Relaxed structures from a DFT study of these cases:
- RuO4 adsorbed on a full inhibitor layer of thiophene (bound by thiophene → C4H3S* + ½ H2; 4.7 per nm²) on bare Cu(111)
- the reaction RuO4 → RuO4* (between the inhibitors) at a full inhibitor layer of thiophene (bound by thiophene → C4H3S* + ½ H2; 4.7 per nm²) on bare Cu(111)
- the reaction [C4H2S]H* + RuO4 → [C4H2S]ORuO2(OH)* at a full inhibitor layer of thiophene (bound by thiophene → C4H3S* + ½ H2; 4.7 per nm²) on bare Cu(111)
- RuO4 adsorbed on a full inhibitor layer of thiophene (bound by thiophene → C4H3S* + ½ H2; 4.7 per nm²), less one molecule per cell, on bare Cu(111)

They can include metastable forms and reference structures, such as a clean host or a free molecule. Learned potentials proposed many of the starting structures, and made any amorphous part.

A slab (C28Cu108H21O4RuS7), relaxed in r2SCAN+rVV10 with the first 54 atoms held:
169
Lattice="13.0813 0 0 -6.5407 11.3288 0 0 0 27.5" pbc="T T F"
Cu 2.907 0 6
Cu 7.267 0 6
Cu 11.628 0 6
Cu 0.727 1.259 6
Cu 5.087 1.259 6
Cu 9.448 1.259 6
Cu -1.454 2.518 6
Cu 2.907 2.518 6
Cu 7.267 2.518 6
Cu 0.727 3.776 6
Cu 5.087 3.776 6
Cu 9.448 3.776 6
Cu -1.454 5.035 6
Cu 2.907 5.035 6
Cu 7.267 5.035 6
Cu -3.634 6.294 6
Cu 0.727 6.294 6
Cu 5.087 6.294 6
Cu -1.454 7.553 6
Cu 2.907 7.553 6
Cu 7.267 7.553 6
Cu -3.634 8.811 6
Cu 0.727 8.811 6
Cu 5.087 8.811 6
Cu -5.814 10.07 6
Cu -1.453 10.07 6
Cu 2.907 10.07 6
Cu 1.454 0 8.055
Cu 5.814 0 8.055
Cu 10.174 0 8.055
Cu -0.727 1.259 8.055
Cu 3.634 1.259 8.055
Cu 7.994 1.259 8.055
Cu 1.454 2.518 8.055
Cu 5.814 2.518 8.055
Cu 10.174 2.518 8.055
Cu -0.727 3.776 8.055
Cu 3.634 3.776 8.055
Cu 7.994 3.776 8.055
Cu -2.907 5.035 8.055
Cu 1.454 5.035 8.055
Cu 5.814 5.035 8.055
Cu -0.727 6.294 8.055
Cu 3.634 6.294 8.055
Cu 7.994 6.294 8.055
Cu -2.907 7.553 8.055
Cu 1.454 7.553 8.055
Cu 5.814 7.553 8.055
Cu -5.087 8.811 8.055
Cu -0.727 8.811 8.055
Cu 3.634 8.811 8.055
Cu -2.907 10.07 8.055
Cu 1.454 10.07 8.055
Cu 5.814 10.07 8.055
Cu 2.161 1.234 10.075
Cu 6.53 1.255 10.086
Cu 10.895 1.283 10.127
Cu -0.016 2.479 10.111
Cu 4.356 2.498 10.066
Cu 8.718 2.478 10.132
Cu -2.176 3.772 10.086
Cu 2.166 3.772 10.056
Cu 6.519 3.755 10.095
Cu 4.381 5.033 10.145
Cu 8.717 5.028 10.068
Cu -0.015 5.05 10.123
Cu -2.171 6.274 10.138
Cu 2.172 6.293 10.073
Cu 6.53 6.296 10.082
Cu -0.018 7.533 10.122
Cu 4.336 7.53 10.143
Cu 8.692 7.559 10.133
Cu -2.195 8.796 10.072
Cu 2.204 8.809 10.128
Cu 6.541 8.807 10.12
Cu -4.351 10.04 10.144
Cu 4.352 10.049 10.095
Cu -0.008 10.051 10.066
Cu 2.186 11.317 10.082
Cu 6.539 11.309 10.095
Cu 4.334 0.011 10.155
Cu 2.881 2.522 12.022
Cu 0.743 3.756 12.05
Cu 11.635 0.001 12.066
Cu 7.301 2.479 12.149
Cu 9.42 3.77 12.08
Cu 2.888 4.998 12.066
Cu 7.263 4.994 12.051
Cu 9.404 6.245 12.082
Cu 0.718 8.84 12.071
Cu 5.064 8.835 12.131
Cu -1.447 10.071 12.083
Cu 0.684 11.312 12.051
Cu 2.902 0.026 12.196
Cu 0.697 1.236 12.181
Cu 9.447 1.218 12.228
Cu 5.1 1.275 12.207
Cu -1.44 2.547 12.23
Cu 5.015 3.734 12.185
Cu -1.48 5.013 12.243
Cu 5.116 6.248 12.216
Cu 0.736 6.277 12.203
Cu 2.855 7.526 12.229
Cu 7.24 7.539 12.215
Cu -1.443 7.574 12.189
Cu -3.602 8.763 12.22
Cu 7.247 10.048 12.171
Cu 2.905 10.082 12.209
C 1.772 0.274 13.794
C 5.312 2.642 13.829
C 5.941 7.076 13.836
C -2.383 8.47 13.83
C -1.491 3.701 13.891
C 1.883 6.713 13.85
C 2.981 11.295 13.85
H 1.634 2.404 14.307
H -1.801 10.504 14.41
H 11.583 0.254 14.516
S 6.801 3.297 14.474
H 7.716 6.025 14.549
C 1.376 1.381 14.564
H 0.471 4.395 14.55
S 4.834 8.166 14.644
H 0.525 8.262 14.576
S 2.805 5.483 14.701
C -1.976 9.476 14.719
S -5.224 10.171 14.696
S 1.492 11.089 14.741
C 10.545 0.087 14.792
H 3.757 1.423 14.751
S 10.107 3.427 14.774
C -0.547 4.141 14.822
C 6.907 6.708 14.777
S -2.594 7.019 14.775
C 1.188 7.439 14.822
C 4.71 1.921 14.862
C 0.741 1.069 15.786
C 6.601 2.602 16.028
C -5.901 11.052 15.999
C 10.138 0.01 16.138
C 5.426 1.902 16.081
C 6.746 7.277 16.058
C 5.653 8.103 16.14
C -1.857 9.078 16.063
C -1.005 4.243 16.151
C 2.263 5.958 16.249
C 1.405 7.025 16.152
C 10.755 3.893 16.284
C -2.162 7.75 16.25
C 2.24 11.158 16.273
H 0.409 1.811 16.499
H 7.328 2.766 16.809
H 7.4 7.069 16.896
H -1.58 9.75 16.867
H 6.802 10.548 16.874
H 10.814 0.105 16.979
H 5.062 1.404 16.974
H -0.375 4.547 16.977
H 0.942 7.496 17.009
H 5.266 8.625 17.002
H 2.595 5.424 17.127
H 10.168 3.845 17.19
H -2.136 7.174 17.165
H 1.664 11.067 17.182
O 2.57 3.04 17.428
O 3.663 0.78 18.626
Ru 2.49 2.011 18.794
O 0.93 1.326 18.887
O 2.799 2.915 20.198

A slab (C28Cu108H21O4RuS7), relaxed in r2SCAN+rVV10 with the first 54 atoms held:
169
Lattice="13.0813 0 0 -6.5407 11.3288 0 0 0 27.5" pbc="T T F"
Cu 2.907 0 6
Cu 7.267 0 6
Cu 11.628 0 6
Cu 0.727 1.259 6
Cu 5.087 1.259 6
Cu 9.448 1.259 6
Cu -1.454 2.518 6
Cu 2.907 2.518 6
Cu 7.267 2.518 6
Cu 0.727 3.776 6
Cu 5.087 3.776 6
Cu 9.448 3.776 6
Cu -1.454 5.035 6
Cu 2.907 5.035 6
Cu 7.267 5.035 6
Cu -3.634 6.294 6
Cu 0.727 6.294 6
Cu 5.087 6.294 6
Cu -1.454 7.553 6
Cu 2.907 7.553 6
Cu 7.267 7.553 6
Cu -3.634 8.811 6
Cu 0.727 8.811 6
Cu 5.087 8.811 6
Cu -5.814 10.07 6
Cu -1.453 10.07 6
Cu 2.907 10.07 6
Cu 1.454 0 8.055
Cu 5.814 0 8.055
Cu 10.174 0 8.055
Cu -0.727 1.259 8.055
Cu 3.634 1.259 8.055
Cu 7.994 1.259 8.055
Cu 1.454 2.518 8.055
Cu 5.814 2.518 8.055
Cu 10.174 2.518 8.055
Cu -0.727 3.776 8.055
Cu 3.634 3.776 8.055
Cu 7.994 3.776 8.055
Cu -2.907 5.035 8.055
Cu 1.454 5.035 8.055
Cu 5.814 5.035 8.055
Cu -0.727 6.294 8.055
Cu 3.634 6.294 8.055
Cu 7.994 6.294 8.055
Cu -2.907 7.553 8.055
Cu 1.454 7.553 8.055
Cu 5.814 7.553 8.055
Cu -5.087 8.811 8.055
Cu -0.727 8.811 8.055
Cu 3.634 8.811 8.055
Cu -2.907 10.07 8.055
Cu 1.454 10.07 8.055
Cu 5.814 10.07 8.055
Cu 2.165 1.235 10.072
Cu 6.53 1.25 10.08
Cu 10.891 1.282 10.122
Cu -0.017 2.483 10.104
Cu 4.36 2.496 10.066
Cu 8.717 2.478 10.138
Cu 2.17 3.772 10.052
Cu 6.522 3.754 10.089
Cu 10.9 3.771 10.085
Cu -0.011 5.049 10.118
Cu 4.39 5.028 10.141
Cu 8.718 5.025 10.067
Cu -2.173 6.274 10.127
Cu 2.176 6.292 10.066
Cu 6.535 6.297 10.076
Cu -0.011 7.529 10.116
Cu 4.34 7.527 10.141
Cu 8.695 7.563 10.127
Cu -2.192 8.793 10.072
Cu 2.204 8.807 10.129
Cu 6.538 8.808 10.114
Cu -0.018 10.048 10.072
Cu 4.349 10.047 10.097
Cu -4.358 10.05 10.13
Cu 2.185 11.314 10.078
Cu 6.533 11.314 10.087
Cu 4.336 0 10.176
Cu 2.889 2.529 12.02
Cu 0.753 3.758 12.042
Cu 7.264 4.993 12.049
Cu 0.678 11.306 12.046
Cu 11.624 0.002 12.059
Cu 7.277 2.484 12.145
Cu 9.407 3.77 12.096
Cu 2.909 5.004 12.055
Cu 9.412 6.25 12.071
Cu 0.721 8.826 12.067
Cu 5.058 8.831 12.134
Cu -1.452 10.032 12.134
Cu 2.879 0.045 12.206
Cu 0.691 1.24 12.167
Cu 9.434 1.218 12.224
Cu 5.105 1.267 12.199
Cu -1.44 2.538 12.215
Cu 5.036 3.724 12.197
Cu -1.468 5.006 12.214
Cu 5.131 6.24 12.21
Cu 0.756 6.272 12.207
Cu -1.433 7.538 12.168
Cu 2.872 7.518 12.219
Cu 7.25 7.55 12.198
Cu -3.622 8.794 12.188
Cu 2.892 10.083 12.217
Cu 7.229 10.056 12.154
C 1.731 0.346 13.801
C 6 7.044 13.818
C -2.407 8.706 13.771
C 5.327 2.636 13.852
C -1.523 3.662 13.867
C 1.884 6.7 13.855
C 2.947 11.293 13.855
H 1.622 2.476 14.307
H -1.863 10.73 14.416
H 11.572 0.098 14.5
H 7.827 6.055 14.496
H 3.722 1.384 14.63
C 1.369 1.457 14.582
S 6.711 3.351 14.638
H 0.404 4.424 14.551
S -2.416 7.186 14.643
S 4.888 8.118 14.639
H 0.728 8.412 14.556
S 10.03 3.477 14.696
S 2.772 5.46 14.726
C 7.01 6.727 14.733
C -1.923 9.675 14.662
S -5.27 10.252 14.711
C 10.526 0.04 14.787
C 4.64 1.914 14.831
C -0.628 4.202 14.791
C 1.335 7.551 14.816
S 1.453 11.254 14.76
C 0.759 1.153 15.818
C -1.578 9.198 15.941
C 6.875 7.32 16.007
C -5.913 11.136 16.026
C 10.123 0.057 16.136
C 5.216 1.94 16.121
C -1.16 4.454 16.073
C -1.793 7.851 16.086
C 5.761 8.115 16.107
C 6.362 2.692 16.176
C 10.592 4.126 16.174
C 1.623 7.217 16.155
C 2.398 6.09 16.269
C 2.216 11.325 16.283
H 0.459 1.902 16.54
H -1.221 9.834 16.741
H 7.569 7.162 16.825
H -0.578 4.86 16.891
H 6.806 10.625 16.907
H 10.809 0.122 16.97
H 4.781 1.432 16.975
H 6.983 2.906 17.034
H 9.949 4.208 17.039
H -1.655 7.241 16.963
H 1.276 7.791 17.005
H 5.404 8.648 16.975
H 2.777 5.624 17.166
H 1.643 11.326 17.198
O -3.448 10.456 17.971
O -3.686 7.721 18.401
O 7.176 9.379 18.707
Ru -4.212 9.262 18.924
O -3.815 9.488 20.559

A slab (C28Cu108H21O4RuS7), relaxed in r2SCAN+rVV10 with the first 54 atoms held:
169
Lattice="13.0813 0 0 -6.5407 11.3288 0 0 0 27.5" pbc="T T F"
Cu 2.907 0 6
Cu 7.267 0 6
Cu 11.628 0 6
Cu 0.727 1.259 6
Cu 5.087 1.259 6
Cu 9.448 1.259 6
Cu -1.454 2.518 6
Cu 2.907 2.518 6
Cu 7.267 2.518 6
Cu 0.727 3.776 6
Cu 5.087 3.776 6
Cu 9.448 3.776 6
Cu -1.454 5.035 6
Cu 2.907 5.035 6
Cu 7.267 5.035 6
Cu -3.634 6.294 6
Cu 0.727 6.294 6
Cu 5.087 6.294 6
Cu -1.454 7.553 6
Cu 2.907 7.553 6
Cu 7.267 7.553 6
Cu -3.634 8.811 6
Cu 0.727 8.811 6
Cu 5.087 8.811 6
Cu -5.814 10.07 6
Cu -1.453 10.07 6
Cu 2.907 10.07 6
Cu 1.454 0 8.055
Cu 5.814 0 8.055
Cu 10.174 0 8.055
Cu -0.727 1.259 8.055
Cu 3.634 1.259 8.055
Cu 7.994 1.259 8.055
Cu 1.454 2.518 8.055
Cu 5.814 2.518 8.055
Cu 10.174 2.518 8.055
Cu -0.727 3.776 8.055
Cu 3.634 3.776 8.055
Cu 7.994 3.776 8.055
Cu -2.907 5.035 8.055
Cu 1.454 5.035 8.055
Cu 5.814 5.035 8.055
Cu -0.727 6.294 8.055
Cu 3.634 6.294 8.055
Cu 7.994 6.294 8.055
Cu -2.907 7.553 8.055
Cu 1.454 7.553 8.055
Cu 5.814 7.553 8.055
Cu -5.087 8.811 8.055
Cu -0.727 8.811 8.055
Cu 3.634 8.811 8.055
Cu -2.907 10.07 8.055
Cu 1.454 10.07 8.055
Cu 5.814 10.07 8.055
Cu 2.167 3.77 10.046
Cu 8.731 0.007 10.085
Cu 2.165 1.215 10.063
Cu 6.529 1.248 10.089
Cu 10.911 1.268 10.12
Cu -0.022 2.502 10.11
Cu 4.406 2.488 10.065
Cu 6.574 3.764 10.143
Cu 10.898 3.767 10.078
Cu -0.017 5.045 10.146
Cu 4.375 5.019 10.08
Cu 8.704 5.028 10.084
Cu -2.186 6.275 10.107
Cu 2.17 6.276 10.098
Cu 6.534 6.292 10.077
Cu -0.028 7.525 10.078
Cu 8.686 7.575 10.124
Cu -2.212 8.8 10.084
Cu 2.172 8.776 10.055
Cu -0.035 10.057 10.089
Cu 4.372 10.066 10.085
Cu 8.737 2.468 10.153
Cu 4.331 7.545 10.159
Cu 6.535 8.819 10.178
Cu -4.378 10.049 10.171
Cu -2.185 11.322 10.175
Cu 6.545 11.307 10.155
Cu 2.951 2.482 11.926
Cu 0.696 8.794 12.034
Cu 2.814 10.001 12.014
Cu 11.681 0.059 12.142
Cu 0.71 1.285 12.149
Cu 5.168 3.742 12.112
Cu 0.729 3.844 12.093
Cu 9.392 3.798 12.078
Cu 2.914 5.046 12.074
Cu 5.085 6.281 12.102
Cu 9.427 6.288 12.055
Cu -1.454 7.514 12.125
Cu 0.716 11.273 12.062
Cu 7.34 2.424 12.21
Cu 11.579 2.575 12.204
Cu -1.505 5.019 12.222
Cu 7.248 5.038 12.197
Cu 0.712 6.311 12.23
Cu 2.825 7.5 12.236
Cu 7.242 7.542 12.212
Cu -3.634 8.788 12.246
Cu 5.036 8.838 12.17
Cu -1.455 9.957 12.179
Cu -3.674 11.282 12.189
Cu 9.529 1.138 12.318
Cu 5.223 1.181 12.322
Cu -5.815 10.075 12.381
O 3.732 3.874 13.414
O 3.612 1.188 13.494
O 1.369 2.643 13.457
C 6.682 6.481 13.794
C -2.353 8.838 13.816
C 10.706 0.163 13.877
C 6.757 1.496 13.906
C -1.861 3.673 13.853
C 1.531 7.064 13.928
S 3.939 9.77 14.152
H 0.694 9.047 14.334
C -5.608 10.305 14.308
H 1.439 11.053 14.322
H 8.585 5.774 14.549
Ru 2.919 2.605 14.596
S 9.661 3.498 14.633
H 0.087 4.225 14.637
S 5.127 6.661 14.573
S -2.249 7.279 14.613
H -2.193 10.873 14.601
C 7.396 0.549 14.716
H 0.747 1.104 14.705
C 7.533 5.905 14.737
C 1.119 8.13 14.735
C -0.962 4.083 14.838
C -2.124 9.81 14.798
S 6.024 2.656 14.981
S 2.069 5.811 15.015
C 0.96 0.121 15.098
C 11.02 0.698 15.115
H 11.306 1.726 15.255
S 7.725 8.961 15.369
C 4.219 9.823 15.845
C 6.95 5.623 15.988
C 5.621 5.951 16.044
C 7.277 0.756 16.105
C -1.514 4.266 16.123
C 1.262 7.942 16.122
C -1.884 9.304 16.091
C 10.22 4.002 16.168
C -1.923 7.936 16.153
C 4.489 11.114 16.197
O 2.869 2.742 16.266
C 6.548 1.88 16.405
C 1.761 6.701 16.432
H 4.199 8.928 16.445
C -5.334 11.237 16.475
H 7.727 0.108 16.846
H 7.491 5.194 16.821
C -5.19 9.91 16.775
H 4.925 5.825 16.86
H 0.994 8.688 16.858
H 9.56 4.016 17.022
H -0.929 4.561 16.985
H -1.788 7.292 17.009
H -1.717 9.941 16.95
H 11.278 0.076 17.21
H 1.273 0.712 17.197
H 6.29 2.272 17.378
H 1.953 6.278 17.408
H -5.001 9.453 17.735

A slab (C28Cu108H21O4RuS7), relaxed in r2SCAN+rVV10 with the first 54 atoms held:
169
Lattice="13.0813 0 0 -6.5407 11.3288 0 0 0 27.5" pbc="T T F"
Cu 2.907 0 6
Cu 7.267 0 6
Cu 11.628 0 6
Cu 0.727 1.259 6
Cu 5.087 1.259 6
Cu 9.448 1.259 6
Cu -1.454 2.518 6
Cu 2.907 2.518 6
Cu 7.267 2.518 6
Cu 0.727 3.776 6
Cu 5.087 3.776 6
Cu 9.448 3.776 6
Cu -1.454 5.035 6
Cu 2.907 5.035 6
Cu 7.267 5.035 6
Cu -3.634 6.294 6
Cu 0.727 6.294 6
Cu 5.087 6.294 6
Cu -1.454 7.553 6
Cu 2.907 7.553 6
Cu 7.267 7.553 6
Cu -3.634 8.811 6
Cu 0.727 8.811 6
Cu 5.087 8.811 6
Cu -5.814 10.07 6
Cu -1.453 10.07 6
Cu 2.907 10.07 6
Cu 1.454 0 8.055
Cu 5.814 0 8.055
Cu 10.174 0 8.055
Cu -0.727 1.259 8.055
Cu 3.634 1.259 8.055
Cu 7.994 1.259 8.055
Cu 1.454 2.518 8.055
Cu 5.814 2.518 8.055
Cu 10.174 2.518 8.055
Cu -0.727 3.776 8.055
Cu 3.634 3.776 8.055
Cu 7.994 3.776 8.055
Cu -2.907 5.035 8.055
Cu 1.454 5.035 8.055
Cu 5.814 5.035 8.055
Cu -0.727 6.294 8.055
Cu 3.634 6.294 8.055
Cu 7.994 6.294 8.055
Cu -2.907 7.553 8.055
Cu 1.454 7.553 8.055
Cu 5.814 7.553 8.055
Cu -5.087 8.811 8.055
Cu -0.727 8.811 8.055
Cu 3.634 8.811 8.055
Cu -2.907 10.07 8.055
Cu 1.454 10.07 8.055
Cu 5.814 10.07 8.055
Cu 2.167 3.769 10.046
Cu 8.731 0.007 10.086
Cu 2.164 1.215 10.063
Cu 6.53 1.248 10.09
Cu 10.91 1.268 10.119
Cu -0.022 2.501 10.111
Cu 4.406 2.488 10.065
Cu 6.574 3.763 10.143
Cu 10.897 3.767 10.078
Cu -0.017 5.045 10.146
Cu 4.375 5.019 10.08
Cu 8.704 5.027 10.085
Cu -2.187 6.275 10.106
Cu 2.17 6.275 10.098
Cu 6.534 6.291 10.077
Cu -0.028 7.525 10.077
Cu 8.685 7.575 10.124
Cu -2.213 8.8 10.084
Cu 2.172 8.776 10.054
Cu -0.035 10.056 10.09
Cu 4.371 10.066 10.085
Cu 8.737 2.468 10.155
Cu 4.33 7.545 10.16
Cu 6.534 8.819 10.177
Cu -4.379 10.048 10.17
Cu -2.185 11.321 10.174
Cu 6.546 11.307 10.155
Cu 2.95 2.483 11.926
Cu 0.696 8.792 12.036
Cu 2.814 10 12.013
Cu 11.681 0.059 12.14
Cu 5.168 3.743 12.112
Cu 0.73 3.844 12.094
Cu 9.394 3.799 12.081
Cu 2.915 5.045 12.074
Cu 5.085 6.281 12.104
Cu 9.427 6.289 12.055
Cu -1.454 7.513 12.123
Cu 0.715 11.27 12.062
Cu 0.71 1.286 12.15
Cu 7.339 2.425 12.214
Cu 11.578 2.575 12.204
Cu -1.506 5.02 12.22
Cu 7.249 5.037 12.196
Cu 0.712 6.311 12.231
Cu 2.825 7.5 12.236
Cu 7.241 7.543 12.21
Cu -3.636 8.789 12.245
Cu 5.034 8.839 12.17
Cu -1.457 9.956 12.181
Cu -3.676 11.282 12.187
Cu 9.53 1.138 12.316
Cu 5.222 1.181 12.318
Cu -5.816 10.075 12.382
O 3.732 3.875 13.415
O 3.611 1.189 13.488
O 1.367 2.646 13.461
C 6.678 6.484 13.79
C -2.356 8.848 13.817
C 10.713 0.167 13.878
C 6.76 1.502 13.909
C -1.871 3.673 13.851
C 1.534 7.068 13.927
S 3.932 9.777 14.156
H 0.696 9.051 14.337
C -5.607 10.298 14.309
H 1.457 11.066 14.31
H 8.577 5.762 14.539
Ru 2.921 2.604 14.596
S 9.658 3.488 14.641
H 0.078 4.243 14.623
S 5.125 6.668 14.571
S -2.255 7.286 14.609
H -2.2 10.88 14.608
C 7.399 0.548 14.711
H 0.768 1.099 14.705
C 7.526 5.896 14.729
C 1.118 8.132 14.736
C -0.969 4.095 14.83
C -2.131 9.817 14.802
S 6.004 2.637 14.995
S 2.068 5.812 15.013
C 0.971 0.114 15.099
C 11.035 0.702 15.113
H 11.332 1.728 15.249
S 7.716 8.952 15.372
C 4.216 9.832 15.849
C 6.942 5.609 15.977
C 5.616 5.946 16.037
C 7.261 0.729 16.102
C -1.516 4.278 16.117
C 1.254 7.938 16.124
C -1.895 9.307 16.094
C 10.221 4.002 16.17
C -1.934 7.938 16.152
C 4.499 11.121 16.197
O 2.868 2.738 16.266
C 6.517 1.84 16.412
C 1.751 6.696 16.432
H 4.189 8.938 16.452
C -5.324 11.229 16.475
H 7.708 0.072 16.837
H 7.481 5.171 16.808
C -5.193 9.901 16.777
H 4.919 5.818 16.853
H 0.981 8.681 16.861
H 9.566 4.015 17.028
H -0.928 4.581 16.975
H -1.802 7.291 17.006
H -1.732 9.941 16.956
H 11.293 0.083 17.209
H 1.291 0.704 17.197
H 6.242 2.212 17.388
H 1.939 6.27 17.407
H -5.008 9.443 17.738

A slab (C28Cu108H21O4RuS7), relaxed in r2SCAN+rVV10 with the first 54 atoms held:
169
Lattice="13.0813 0 0 -6.5407 11.3288 0 0 0 27.5" pbc="T T F"
Cu 2.907 0 6
Cu 7.267 0 6
Cu 11.628 0 6
Cu 0.727 1.259 6
Cu 5.087 1.259 6
Cu 9.448 1.259 6
Cu -1.454 2.518 6
Cu 2.907 2.518 6
Cu 7.267 2.518 6
Cu 0.727 3.776 6
Cu 5.087 3.776 6
Cu 9.448 3.776 6
Cu -1.454 5.035 6
Cu 2.907 5.035 6
Cu 7.267 5.035 6
Cu -3.634 6.294 6
Cu 0.727 6.294 6
Cu 5.087 6.294 6
Cu -1.454 7.553 6
Cu 2.907 7.553 6
Cu 7.267 7.553 6
Cu -3.634 8.811 6
Cu 0.727 8.811 6
Cu 5.087 8.811 6
Cu -5.814 10.07 6
Cu -1.453 10.07 6
Cu 2.907 10.07 6
Cu 1.454 0 8.055
Cu 5.814 0 8.055
Cu 10.174 0 8.055
Cu -0.727 1.259 8.055
Cu 3.634 1.259 8.055
Cu 7.994 1.259 8.055
Cu 1.454 2.518 8.055
Cu 5.814 2.518 8.055
Cu 10.174 2.518 8.055
Cu -0.727 3.776 8.055
Cu 3.634 3.776 8.055
Cu 7.994 3.776 8.055
Cu -2.907 5.035 8.055
Cu 1.454 5.035 8.055
Cu 5.814 5.035 8.055
Cu -0.727 6.294 8.055
Cu 3.634 6.294 8.055
Cu 7.994 6.294 8.055
Cu -2.907 7.553 8.055
Cu 1.454 7.553 8.055
Cu 5.814 7.553 8.055
Cu -5.087 8.811 8.055
Cu -0.727 8.811 8.055
Cu 3.634 8.811 8.055
Cu -2.907 10.07 8.055
Cu 1.454 10.07 8.055
Cu 5.814 10.07 8.055
Cu 2.16 1.233 10.077
Cu 6.532 1.252 10.078
Cu 10.89 1.283 10.124
Cu -0.014 2.477 10.107
Cu 4.357 2.502 10.069
Cu 8.712 2.475 10.14
Cu 2.162 3.772 10.059
Cu 6.522 3.757 10.093
Cu 10.9 3.77 10.082
Cu -0.015 5.048 10.125
Cu 4.382 5.027 10.146
Cu 8.719 5.028 10.072
Cu -2.174 6.275 10.133
Cu 2.172 6.291 10.073
Cu 6.532 6.294 10.083
Cu -0.021 7.529 10.125
Cu 4.335 7.529 10.14
Cu 8.693 7.559 10.139
Cu -2.196 8.795 10.072
Cu 2.203 8.806 10.129
Cu 6.539 8.804 10.114
Cu 4.348 10.048 10.098
Cu -0.007 10.05 10.061
Cu 2.187 11.316 10.081
Cu 6.538 11.308 10.091
Cu 4.326 0.017 10.15
Cu -4.348 10.037 10.15
Cu 2.887 2.521 12.024
Cu 0.689 11.313 12.048
Cu 11.635 0.012 12.059
Cu 0.744 3.746 12.058
Cu 9.407 3.758 12.091
Cu 2.892 4.991 12.066
Cu 7.269 4.994 12.061
Cu 9.399 6.244 12.089
Cu 0.707 8.841 12.071
Cu 5.064 8.845 12.127
Cu -1.452 10.085 12.06
Cu 2.894 0.028 12.215
Cu 0.707 1.226 12.185
Cu 9.447 1.219 12.244
Cu 5.114 1.272 12.187
Cu -1.428 2.546 12.207
Cu 7.278 2.485 12.158
Cu 5.04 3.729 12.203
Cu -1.5 5.019 12.218
Cu 5.114 6.241 12.203
Cu 0.739 6.275 12.202
Cu 2.85 7.526 12.221
Cu 7.238 7.538 12.218
Cu -1.451 7.57 12.196
Cu -3.594 8.762 12.244
Cu 7.249 10.044 12.156
Cu 2.885 10.085 12.214
C 1.747 0.279 13.826
C 5.401 2.612 13.835
C -1.433 3.773 13.843
C 5.899 7.108 13.818
C 1.905 6.711 13.857
C -2.329 8.386 13.854
C 2.953 11.236 13.87
H -1.56 10.386 14.341
H 1.632 2.392 14.392
H 0.474 4.62 14.462
H 5.045 11.297 14.503
H 3.836 1.277 14.567
H 7.633 6.06 14.619
H 0.511 8.225 14.586
S 4.774 8.223 14.562
C 1.414 1.362 14.655
S 6.716 3.407 14.667
S 2.865 5.509 14.704
C -1.882 9.41 14.702
S -5.204 10.152 14.705
C 4.715 1.861 14.797
S 10.259 3.215 14.754
C -0.48 4.213 14.77
C 6.826 6.754 14.801
C 1.19 7.415 14.831
S 1.465 11.321 14.783
C 3.998 11.308 14.795
S -2.757 7.046 14.882
C 0.86 1.015 15.907
C 10.145 0.1 16.141
C 5.241 1.936 16.104
C -0.832 4.111 16.119
C 6.623 7.348 16.065
C 5.542 8.191 16.087
C -1.901 9.109 16.076
C -5.791 10.99 16.077
C 6.338 2.755 16.199
H 9.207 4.853 16.18
C 1.41 6.999 16.16
C 8.779 0.128 16.296
C 11.002 3.548 16.313
C 2.301 5.959 16.253
C -2.368 7.841 16.335
H 0.576 1.74 16.658
H -1.593 9.803 16.849
H -0.203 4.413 16.947
H 7.244 7.122 16.923
H 5.125 8.738 16.92
H 6.944 10.45 16.945
H 10.838 0.202 16.967
H 4.802 1.432 16.956
O 8.736 5.209 16.955
H 0.923 7.448 17.018
H 6.903 3.021 17.083
H 2.663 5.461 17.14
H 8.213 0.235 17.21
H -2.494 7.348 17.289
O 10.478 3.189 17.466
Ru 9.278 4.299 18.529
O 7.984 3.325 19.043
O -2.897 5.319 19.523
